Simulation summary

1. non-crystalline SiO2 with 4.1 surface OH groups per square nanometer, bis(ethylcyclopentadienyl)ruthenium adsorbed on a full inhibitor layer of hexamethyldisilazane (bound by SiMe3(NHSiMe3) + H* → SiC3H9* + SiC3H11N; 2.8 per nm²), less one molecule per cell,, 1.45 nm² cell: transition-state theory on HSE06-D3(BJ)//r2SCAN+rVV10 (remark: not checked against measurements; one patch of a glass that a learned potential made; the slab has a lower form; with estimated vibrations) activation energy for molecular desorption from the Arrhenius equation at 250 °C 0.71 eV, log10[k_des,mol (s⁻¹)] at 150 °C 9.8, log10[k_des,mol (s⁻¹)] at 250 °C 11.4, log10[k_des,mol (s⁻¹)] at 350 °C 12.5